First-principles data

With r2SCAN+rVV10, we obtain for LiBaP [P6_3/mmc] a net magnetization of 0.00 μ_B/atom. With r2SCAN+U, we obtain for a (01-12)-oriented FeCrO3 surface [R-3] an E_surf of 1.48 J m⁻². With r2SCAN meta-GGA, we obtain for sillimanite (Al2SiO5) (temperature: 300) a c-axis phonon thermal conductivity κph at T = 300 K (Boltzmann transport equation, r²SCAN meta-GGA) of 28.93 W/(m·K). Measurements on it find a thermal conductivity of 9.11 W/(m K) (sillimanite, 298 K). With r2SCAN meta-GGA, we obtain for Sc3C4 [I4/m] a crystallographic density Dx of 3.58 g/cm3, a cohesive energy of 6.59 eV atom⁻¹ and a total DOS at the Fermi energy of 0.296 per eV per atom. With r2SCAN meta-GGA, we obtain for scandium tantalate [P2_1/c] a G of 107 GPa and a tensile modulus of 275 GPa. With r2SCAN meta-GGA, we obtain for WBO4 [Amm2] an E_form of -2.25 eV atom⁻¹. Calculations on Zn2SnP2Te [I-4m2] (temperature: 300) with r2SCAN+rVV10 yield a maximum directional lattice thermal conductivity at 300 K from the Boltzmann transport equation with r2SCAN of 22.38 W/(m·K), an isotopically pure average lattice thermal conductivity at 300 K (r2SCAN, BTE) of 20.38 W/(m·K), a fractional four-phonon contribution to the inverse lifetime of heat-carrying phonons at 300 K from Boltzmann transport theory at the r2SCAN level of 17.0 %, a phonon mean-free-path at a normalised accumulated thermal conductivity of 0.5 at 300 K (Peierls–Boltzmann equation, r²SCAN) of 198.5 nm, a phononic thermal conductivity κph parallel to the crystallographic a axis at 300 K from the BTE at the r2SCAN level of 22.38 W/(m·K) and a phonon thermal conductivity along b at 300 K from r²SCAN Boltzmann transport calculations of 22.38 W/(m·K). Calculations on Li3Be3As2P [P4/nmm] with r2SCAN meta-GGA yield an E_form of -0.60 eV atom⁻¹.